Computed values

gas-phase dissociation Zn(OH)(acac)⁻ → Zn(acac)⁻ + OH, acac: acetylacetonato / ωB97M-V//ωB97X-D3(BJ) (remark: not checked against measurements) / dissociation energy at 0 K: 3.15 eV
second transition state in the aqueous cleavage of the B-O bond of BF2-OSi(OH)3 (a cluster model of borosilicate glass) by H3PO4, 3 further explicit waters, etchant at 1 mol/L, associative path; at this point: 2 H transfers / ωB97M-V/SMD//B3LYP-D4 / B-O Wiberg bond order (bond to the leaving group): 0.65 / intrinsic atomic orbital charge on the central B: 1.03 e / intrinsic atomic orbital charge on the leaving O: -0.81 e
single Li atom on freestanding pristine monolayer HfS2 in the 1T phase / HSE06+rVV10 on r²SCAN+rVV10 geometries (remark: not checked against measurements; may not be converged) / barrier to pass through the sheet from where it lands: 3.96 eV
Sn-doped rutile TiO2 (1 Sn replacing Ti in 8 formula units), (001) film at +2% biaxial strain, space group P1, the ideal rutile cell's axes a ≤ b, single domain at 0 K and fixed strain / DFT-PBEsol (remark: the same calculation in r2SCAN+rVV10 missed its lab check; functionals disagree on whether it's polar; the cell is polar, so this may be a frozen ferroelectric's response; r2SCAN+rVV10 missed a lab check of how strain shifts anatase's soft mode; undoped rutile TiO2 comes out much too soft) / polarization induced by 1 MV/cm (normal to the film, in the softer sense): 17.57 μC/cm² / energy density stored at 1 MV/cm (normal to the film, in the softer sense): 6.64 J/cm³
BaZnPb (space group P6_3/mmc), r2SCAN-optimized geometry / PBEsol + Boltzmann transport with a constant mean free path (remark: the same calculation in r2SCAN missed its lab check; a component's sign depends on the scattering that is assumed; so anisotropic that a polycrystal's value can lie far from the mean) / ordinary weak-field Hall coefficient at 295 K (negative if electron-like) (field along a): -44.6 ×10⁻¹⁰ m³/C / ordinary weak-field Hall coefficient at 295 K (negative if electron-like) (field along c): -47.8 ×10⁻¹⁰ m³/C / ordinary weak-field Hall coefficient at 295 K (negative if electron-like) (averaged over directions): -45.6 ×10⁻¹⁰ m³/C
dissociation of adsorbed AlH2Cl into adsorbed AlH2 and Cl on the Al/Ni-terminated NiAl(110) surface / harmonic transition-state theory on RPBE//rev-vdW-DF2 (remark: no saddle was found on the path) / log10 of the forward rate constant in s⁻¹ (200 °C): 6.2 / log10 of the forward rate constant in s⁻¹ (300 °C): 7.6 / log10 of the forward rate constant in s⁻¹ (400 °C): 8.5 / log10 of the backward rate constant in s⁻¹ (300 °C, per site at unit coverages): 13.1 / log10 of the reaction probability per collision from the gas (300 °C): 0.0
GeBr3⁺ + Cl dissociation pathway of isolated GeClBr3⁺ / ωB97M-V//ωB97X-D3(BJ) (remark: not checked against measurements) / dissociation energy at 0 K: 1.38 eV
isolated Ru adatom on strained Cu(110) (in-plane εxx = εyy = −3%) / r²SCAN+rVV10 (remark: not checked against measurements; the adatom is metastable, as it's lower once it enters or rearranges the surface) / hopping diffusion barrier in the easiest direction: 0.431 eV / hopping diffusion barrier in the second easiest direction: 1.862 eV / barrier for exchange with a surface atom: 0.242 eV
F-terminated rutile SnO2(110) (terminal F: 4.7 nm⁻², bridging F: 4.7 nm⁻²) / HSE06 ΔSCF on r²SCAN+rVV10 geometries (remark: its lab check passed, but had no case like this) / core-level O 1s binding energy (interior line, about 7 Å deep, from the vacuum level, calibrated to one measured line): 538.75 eV
the second transition state in the aqueous cleavage of the Ge-Te bond of GeH2(OH)-TeGeH3 (a cluster model of GeTe) by HF, 3 further explicit waters, etchant at 1 mol/L, associative path; at this point: Ge-Te breaks / ωB97M-V/SMD//B3LYP-D4 / Ge-Te Wiberg bond order (bond to the leaving group): 0.07 / intrinsic atomic orbital charge on the central Ge: 1.23 e / intrinsic atomic orbital charge on the leaving Te: -0.78 e
a single Ru adatom on bare GaAs(110), including any reaction with the surface / DFT-PBEsol (remark: the same calculation in r2SCAN+rVV10 missed its lab check; it reacts with the surface, and a lower structure may well be missing) / binding energy against the free atom (positive if bound): 5.52 eV
W2NiB2 (space group Immm), r2SCAN-optimized geometry with lattice parameters a < b < c / HSE06 + Boltzmann transport with a constant relaxation time (remark: the same calculation in r2SCAN missed its lab check on Hall coefficients for a constant mean free path) / ordinary weak-field Hall coefficient at 295 K (negative if electron-like) (field along a): 10.5 ×10⁻¹⁰ m³/C / ordinary weak-field Hall coefficient at 295 K (negative if electron-like) (field along b): -5.47 ×10⁻¹⁰ m³/C / ordinary weak-field Hall coefficient at 295 K (negative if electron-like) (field along c): 5.29 ×10⁻¹⁰ m³/C / ordinary weak-field Hall coefficient at 295 K (negative if electron-like) (averaged over directions): 3.45 ×10⁻¹⁰ m³/C